Mo<sub>2</sub>Ru<sub>2</sub>N (P6<sub>3</sub>/mmc) was studied in r2SCAN, where its ΔE<sub>f</sub> equals -0.26 eV per atom.